Computed values

Task: estimate the r2SCAN result for a neutral O vacancy (site 2 of 6) in HfZr3O8 in Amm2 (24-atom cell, from the pure elements).
Answer: formation enthalpy 6.38 eV

Task: estimate the PBE+D3(BJ) result for the point defect P(Se) (site 3 of 4) in MoSe2TaTe2 in P1 (1 in 8) (remark: doubtful).
Answer: D(E) averaged from about 0.4 eV below to about 0.4 eV above E_F 0.549 states/eV per atom

Task: estimate the r2SCAN result for a neutral Te-on-Se antisite (site 2 of 2) in Cd2SeTe in P2 (24-atom cell, from the pure elements).
Answer: formation enthalpy 0.42 eV

Q: What does PBEsol give for Al5As5GaSb in Pm?
A: The average volume per atom is 23.9 Å3/atom.

Task: estimate the PBEsol result for the (11-20) surface of AgBiAsI in R3m (8.3 Å film) (remark: doubtful: the cells may differ in a second way, such as a distortion that only some of them made, so their differences needn't come from the stated change).
Answer: ionization potential (IP) 5.07 eV

Q: What does PBE give for the (001) surface of GeSi3O8 in Immm (9.2 Å film)?
A: The ionization potential (IP) is 7.48 eV.

Task: estimate the LDA result for the (11-20) surface of Co2NiSi6 in P-3m1 (3.8 Å film).
Answer: D(E) averaged from about 0.2 eV below to about 0.2 eV above E_F 0.481 states/eV per atom

Q: What does PBEsol give for Al2CdPt(10-10) in P-3m1 (14.2 Å film)?
A: The E_vac − E_F is 4.11 eV.